{"compound": "adsorbate-free Al(111)", "system": "band of the antisymmetric C-H stretch of CH3 bonded to N (2 modes per cell) at the reacting site after the step SiMe3(NMe2) → SiMe3* + NMe2*, lateral cell size 1.1 nm²", "method": "rev-vdW-DF2", "remark": "the product may have lower forms", "d_avg of the bonds involved in the stretching mode [Å]": 1.106}
{"compound": "ferroelectric Pca2_1 Hf0.5Zr0.5O2(001) film sandwiched between W(110) electrodes under short-circuit conditions", "system": "8 cation planes thick, ordered alloy, bcc W strained to fit the film, abrupt single-domain model, polarization counted from cubic fluorite, with Nb in place of the metal of the electrode's first plane at its top interface, polarized away from the top interface, at the interface that the polarization points toward", "method": "r²SCAN+rVV10", "remark": "not checked against measurements", "density of atomic contacts across the interface between film-side O and electrode-side W [per nm²]": 8.8, "minimum O(film)–W(electrode) interatomic distance d_min [Å]": 2.03, "interatomic distance averaged over O(film)···W(electrode) contacts [Å]": 2.10, "density of atomic contacts across the interface between film-side Zr and electrode-side W [per nm²]": 15.1, "minimum Zr(film)–W(electrode) interatomic distance d_min [Å]": 2.80, "interatomic distance averaged over Zr(film)···W(electrode) contacts [Å]": 3.25}
{"compound": "amorphous Ga-Zn oxide (Ga:Zn = 5:1)", "system": "O atom (bonded to 3 Ga; 3.65 Å from the defect) at interstitial H (charge -1; as H on metal; nearest metals Ga at 1.6 Å, Zn at 1.9 Å, Ga at 3.0 Å, Ga at 3.2 Å and Ga at 3.2 Å)", "method": "r2SCAN", "remark": "such values missed their lab check; a learned potential made the glass; usually not the lowest form at this charge", "oxygen-17 quadrupolar coupling C_Q [MHz]": 6.00, "EFG tensor asymmetry": 0.24}
{"compound": "InAl3P4", "space_group": "P-43m", "system": "Mn on In's site, an ordered alloy, in the growth that favours it most, with chemical potentials relative to the elements of -0.71 eV for Mn and -0.25 eV for In", "method": "r²SCAN with HSE06 band edges", "remark": "the defect may not keep this charge in a larger cell; not checked against measurements", "defect formation energy at the valence band maximum (q = -2) [eV]": 5.15}
{"compound": "the reaction CH3CH(CH3)OH* → CH3CH(CH3)O* + H* on Ir(111) precovered with 2.5 Me-amd per nm²", "system": "1.61 nm² cell, Me-amd: N,N'-dimethylacetamidinate", "method": "optB88-vdW//rev-vdW-DF2", "remark": "the same calculation in rev-vdW-DF2 missed its lab check on clean surfaces' barriers; it binds differently on the clean surface; the clean surface's cell may differ in width", "change in apparent activation energy relative to the clean surface, both measured from the gas phase [eV]": -0.03}
{"compound": "baddeleyite (zirconium(IV) oxide)", "system": "pair made of interstitial H and Nb incorporated on the Zr sublattice, charge -1, spin 1/2, about C1 symmetry, nucleus: O with 3 Zr at 2.15 to 2.20 Å, 1 H at 2.26 Å and 1 Nb at 2.26 Å, 2.26 Å from the atom with the most spin", "method": "r²SCAN on HSE06 geometries", "remark": "the sign means little, as η is near 1", "nuclear quadrupole coupling constant of ¹⁷O [MHz]": 0.94}
{"compound": "beta-trisilicon tetranitride", "space_group": "P63/m", "system": "pair made of Mg incorporated on the Si sublattice and B incorporated on the Si sublattice, charge -2, spin 1/2, about Cs symmetry, nucleus: Si with 4 N at 1.72 to 1.74 Å, 3.36 Å from the atom with the most spin, mean of 2 alike", "method": "HSE06", "remark": "the isotropic part lacks core polarization", "isotropic part of the ²⁹Si hyperfine tensor [MHz]": 1.84, "axial spin-dipolar term b of the ²⁹Si A-tensor (A∥ = a_iso + 2b) [MHz]": -0.48}
{"compound": "cubic molybdenum", "space_group": "Im-3m", "system": "decohesion at a (100) layer of arsenic atoms substituting for molybdenum, As areal density 2.52 nm⁻², i.e. 1 per 4 in-plane primitive cells, uncharged cell, interlayer spacing 1.58 Å at the cut", "method": "r2SCAN", "remark": "not checked against measurements; r2SCAN probably overstates the clean faces' magnetism", "change in rigid work of separation per As atom relative to the pure crystal [eV]": -2.77, "σ_max of the rigid traction–separation curve [GPa]": 37.6, "relative change in maximum cleavage stress compared with the pristine crystal [%]": -12.4}
{"compound": "Y on Mo's site beside a vacancy of Se in free-standing monolayer 2H-MoSe2", "method": "r²SCAN+rVV10", "remark": "such values missed their lab check", "trap level E_t − E_v (+/0) [eV]": -0.14, "trap depth E_c − E_t (+/0) [eV]": 1.71, "(+1/0) charge transition level relative to the vacuum level [eV]": -5.72, "trap level E_t − E_v (0/-) [eV]": 0.72, "trap depth E_c − E_t (0/-) [eV]": 0.85, "(0/-1) charge transition level relative to the vacuum level [eV]": -4.86}
{"compound": "cubic diamond (carbon)", "system": "pair made of a substitutional O dopant and a substitutional N dopant, charge 0, spin 1/2, about Cs symmetry, nucleus: C with 4 C at 1.53 to 1.55 Å, 2.33 Å from the atom with the most spin", "method": "HSE06", "smallest-magnitude principal value of the ¹³C hyperfine tensor [MHz]": 26.4, "A(¹³C) principal value (second largest in magnitude) [MHz]": 26.9, "largest-magnitude principal value of the ¹³C hyperfine tensor [MHz]": 35.7, "core spin-polarisation contribution to the ¹³C Fermi contact term [MHz]": -2.23}
{"compound": "aqueous cleavage of the Si-O bond of Si(OSi(OH)3)(OH)2-OSi(OH)3 (a cluster model of SiO2) by water (helped by H3PO4)", "system": "3 additional explicit water molecules, 1 M etchant, associative mechanism", "method": "r²SCAN-D4/SMD//B3LYP-D4", "remark": "this method missed its lab check; in ωB97M-V/SMD it lies below a neighboring minimum, so is no barrier from that side", "Gibbs free energy of the first transition state (Si-O bond formation) relative to the separated reactants at 25 °C [kJ/mol]": 47.0}
{"compound": "the gas-phase dissociative ionization e⁻ + Ge(GeH3)Cl3 → GeCl3 + GeH3⁺ + 2 e⁻", "method": "CCSD(T)//ωB97X-D3(BJ)", "remark": "not checked against measurements", "minimum energy thermochemically required for the reaction at 0 K [eV]": 10.93}
{"compound": "Sb5/Pt(111)", "system": "most stable cluster geometry obtained, surface reaction not included", "method": "RPBE", "remark": "the same calculation in r2SCAN+rVV10 missed its lab check; a larger cell may hold a lower, longer shape", "average adatom–adatom binding energy per atom of the cluster, isolated-adatom reference (positive = attractive) [eV]": -0.47, "E_b = (E_slab + n E_atom − E_cluster/slab)/n [eV]": 3.72}
{"compound": "amorphous In-Ga-Zn-O (In:Ga:Zn = 2:3:1)", "system": "Ga atom (neighbours O at 1.82, 1.82, 1.82 and 1.91 Å; nearest metal Zn at 3.04 Å; 2.25 Å from the defect) at an O vacancy (charge +2; the missing O was bonded to 2 In, 1 Ga and 1 Zn; nearest metals In at 2.1 Å, Ga at 2.2 Å, In at 2.3 Å, Zn at 2.6 Å and In at 3.2 Å)", "method": "LAK on r²SCAN geometries", "remark": "such values missed their lab check; a learned potential made the glass; the sign means little, as η is near 1", "⁷¹Ga NMR quadrupolar coupling parameter C_Q [MHz]": 23.0, "EFG tensor asymmetry": 0.96}
{"compound": "zinc-blende gallium monoarsenide", "space_group": "F-43m", "system": "pair made of a missing As atom and Be incorporated on the Ga sublattice, charge -1, spin 1/2, about Cs symmetry, nucleus: As with 4 Ga at 2.44 to 2.52 Å, 5.95 Å from the atom with the most spin, mean of 2 alike", "method": "DD-PBE0 on HSE06 geometries", "remark": "this charge is never the stable one", "⁷⁵As nuclear quadrupole coupling constant [MHz]": 26.2, "Voronoi atomic spin population ρ [electrons]": 0.025}
{"compound": "cubic cobalt disilicide", "space_group": "Fm-3m", "system": "Y solute, chemical potentials bounded by the elemental phases or spontaneous vacancy formation, competing compounds not considered", "method": "optB86b-vdW on r²SCAN geometries", "remark": "the same calculation in r2SCAN missed its lab check; this route is in doubt", "equilibrium activation energy for diffusion by the Co vacancy mechanism, relative to its most stable site (Co-rich limit) [eV]": 5.89, "activation energy for Co-vacancy-mediated diffusion at equilibrium under Si-rich conditions, referenced to the most stable site [eV]": 2.54}
{"compound": "cubic zinc telluride", "space_group": "F-43m", "system": "pure shear stress on the (111) plane in the [11-2] direction", "method": "PBEsol", "remark": "the same calculation in r2SCAN missed its lab check; another distortion may set in much earlier", "ideal shear strength (first maximum of the true stress) [GPa]": 3.17}
{"compound": "C2H6 adsorbed on GaN(0001), with OH on three in four of the top Ga atoms and H2O on the rest", "system": "coverage 0.95 per nm², intact", "method": "r²SCAN+rVV10", "remark": "the slab has an unscreened polarization field; the surface is metastable, as it has a lower form", "surface deformation energy [eV]": 0.00, "distortion energy of the adsorbate, E_dist,ads [eV]": 0.00, "interaction energy between the deformed adsorbate and the deformed surface [eV]": -0.23, "nonlocal vdW term of the adsorption energy [eV]": -0.15}
{"compound": "amorphous In-Ga oxide (In:Ga = 1:5)", "system": "O atom (bonded to 1 In and 2 Ga at 1.82 to 2.04 Å), defect-free, quenched sample 3", "method": "HSE06 on r²SCAN geometries", "remark": "such values missed their lab check; a learned potential made the glass", "oxygen-17 quadrupolar coupling C_Q [MHz]": 4.89}
{"compound": "zircon-type hafnium(IV) silicate", "system": "pair made of a missing O atom and La incorporated on the Hf sublattice, charge -2, spin 1/2, about Cs symmetry, nucleus: Si with 3 O at 1.70 to 1.72 Å, 2.99 Å from the atom with the most spin", "method": "PBEsol on HSE06 geometries", "Voronoi atomic spin population ρ [electrons]": 0.136}
{"compound": "gaseous Me2S2", "system": "name: dimethyl disulfide", "method": "G0W0@ωB97X-D3(BJ)//ωB97X-D3(BJ)", "remark": "not checked against measurements", "ionisation energy of occupied level 10, counted from the highest, degenerate levels grouped [eV]": 21.9, "ionisation energy of occupied level 11, counted from the highest, degenerate levels grouped [eV]": 24.0, "ionisation energy of occupied level 12, counted from the highest, degenerate levels grouped [eV]": 25.4}
{"compound": "amorphous sp²-bonded BN", "system": "reaction B-N + HBr → B-Br + H-N of one molecule with one B-N bond, at one 1.44 Å bond picked as typical, with the attacked B bonded to 3 N, and the leaving N to 3 B at angles of 110° and 119° to the bond", "method": "rev-vdW-DF2 on r²SCAN+rVV10 geometries", "remark": "not checked against measurements; the glass is a bond-switching model", "energy of the pre-reaction complex relative to the gas-phase molecule and the bare glass [eV]": 0.49}
{"compound": "amorphous HfO2 MIM capacitor with Pt(111) electrodes", "system": "interstitial O (2.9 Å into the electrode from the electrode's outer plane; nearest its centre are O at 0.0 Å, Pt at 2.0 Å and Pt at 2.0 Å) in a stack", "method": "PBEsol on r²SCAN geometries", "remark": "atoms' shifts narrowly missed their lab check; one small model of the interface; the stack has a lower, rebuilt form; includes a wider rearrangement of the stack", "defect-induced initial-state Pt 4f binding-energy shift averaged over 3 atoms 3.3 Å from the defect center (lower-valued of 2 site types at that distance) [eV]": -0.05, "defect-induced ΔE_B(Pt 4f) (initial state, one atom 3.3 Å from the defect center, higher of 2 distinct values there) [eV]": -0.01, "initial-state Pt 4f binding energy shift due to the defect, for a single atom 3.5 Å from the defect centre [eV]": -0.04}
{"compound": "zinc-blende aluminium arsenide", "space_group": "F-43m", "system": "Mn incorporated on the Al sublattice, most favourable atomic arrangement for each defect charge", "method": "HSE06", "remark": "not checked against measurements", "lowest principal elastic dipole moment at charge 0 (positive sign: defect expands the lattice) [eV]": -2.2, "P_2 (q = 0), elastic dipole tensor eigenvalue with P_1 ≤ P_2 ≤ P_3 (positive for expansion) [eV]": 4.1, "largest principal value of the elastic dipole tensor in charge state 0 (positive for lattice expansion) [eV]": 4.1}
{"compound": "thermal ALD of NbSi2 on Si-terminated NbSi2(10-12) from NbH3Cp2, then SiH2I2", "system": "doses: 10 Pa for 2 s then 100 Pa for 10 s, with 5 s purges", "method": "a mean-field microkinetic model on optB88-vdW//rev-vdW-DF2 (worse than guessing on published processes)", "remark": "this model missed its lab check; the model has no sink for the precursor's carbon, so any that stays limits growth; some by-products' volatility is assumed; saturation is unsure, as dense layers rebuild the surface; no growth of NbSi2, with solid SiC favoured; that may be false, as this functional puts deposition too far uphill", "net Nb deposition per ALD cycle at 200 °C [atoms/nm²]": 0.00, "net Si deposition per ALD cycle at 200 °C [atoms/nm²]": 0.00, "net Nb deposition per ALD cycle at 300 °C [atoms/nm²]": 0.00, "net Si deposition per ALD cycle at 300 °C [atoms/nm²]": 0.00}
{"compound": "the reactant complex of the gas-phase abstraction Ru(MeCp)2 + O → Ru(cyclo[C(CH2)CHCHCHCH])(MeCp) + OH", "system": "triplet", "method": "ωB97X-D3(BJ)", "C–H separation for the bond that undergoes scission in the reaction [Å]": 1.10, "C–H Mayer BO (bond cleaved in the reaction)": 0.95, "d(O–H) for the bond formed by the reaction [Å]": 2.62, "Mayer bond order (MBO) of the O–H bond created during the reaction": 0.02}
{"compound": "amorphous-phase CaMgSi2O6", "system": "reaction Si-O + NH3 → Si-NH2 + H-O of one molecule with one Si-O bond, at one 1.62 Å bond picked for a low transition state, with the attacked Si bonded to 4 O, and the leaving O to 1 Si, 2 Mg and 1 Ca at angles of 77°, 96° and 147° to the bond", "method": "rev-vdW-DF2 on r²SCAN+rVV10 geometries", "remark": "the same calculation in r2SCAN+rVV10 missed its lab check on reaction energies; a learned potential made the glass; other bonds change too; the search is unsure in glasses with a metal; the attacked bond doesn't fully break", "E(product) − E(empty glass) − E(free molecule) [eV]": 0.92}
{"compound": "N substituting for O, with H added, near the a-HfO2/a-In2O3 interface", "system": "5.5 angstroms inside the In2O3 (amorphous) from interface 1", "method": "HISS", "remark": "one site in one model; includes a wider rearrangement of the stack; an unsure charge correction; the passivant doesn't stay bonded at the defect; a nearby site is lower; a lower state of another sort isn't counted; not checked against measurements", "binding energy of H relative to a free H atom (positive if bound), charge state +5 before and after binding [eV]": 2.25}
{"compound": "α-aluminum(III) oxide", "space_group": "R-3c", "system": "pair made of Mg incorporated on the Al sublattice and Mg incorporated on the Al sublattice, charge 0, spin 1, about Ci symmetry, nucleus: Al with 6 O at 1.83 to 2.01 Å, 1.84 Å from the atom with the most spin, mean of 2 alike", "method": "HSE06", "remark": "the isotropic part lacks core polarization", "smallest-magnitude principal value of the ²⁷Al hyperfine tensor [MHz]": -11.0, "principal ²⁷Al hyperfine coupling of second-largest magnitude [MHz]": -12.6, "²⁷Al principal hyperfine constant A_ii (largest in magnitude) [MHz]": -12.9}
{"compound": "the reaction Ni(CH2CHCH2)Cp(g) + 2 SiH3CH3(g) → NiSi2(s) + CpH(g) + 3/2 C2H2(g) + 7/2 H2(g) + 2 CH3(g)", "method": "optB88-vdW//rev-vdW-DF2", "remark": "this method missed its lab check, putting depositions too far uphill", "ZPE-uncorrected reaction energy (electronic energies only) [eV]": 6.04, "Gibbs free energy of reaction at 200 °C and 1 bar partial pressure of each gas [eV]": 2.36, "Gibbs free energy of reaction at 300 °C and 1 bar partial pressure of each gas [eV]": 1.71, "Gibbs free energy of reaction at 400 °C and 1 bar partial pressure of each gas [eV]": 1.05}
{"compound": "substitutional Ti on Ni sites at the (111) twin boundary of MnP-type NiSi", "system": "1.14 nm² per solute atom", "method": "RPBE", "remark": "not checked against measurements", "E_seg,min (from a substitutional site in bulk NiSi, negative if bound) [eV]": -1.31}
{"compound": "free-standing (101) slab of nonpolar orthorhombic (Pbcn) Hf0.5Zr0.5O2 with 8 cation layers", "system": "indices based on a 4.9 × 5.7 × 5.2 Å unit cell, layered Hf/Zr ordering, 3 adsorbed H2O per face, 41 Å² surface cell", "method": "one-shot HSE06 on r²SCAN+rVV10 orbitals and geometries", "remark": "not checked against measurements; the bare film is only metastable; sensitive to the arrangement of H", "Δ(E_vac − E_VBM) relative to the bare film (bulk VBM, mean of the two faces) [eV]": -0.90}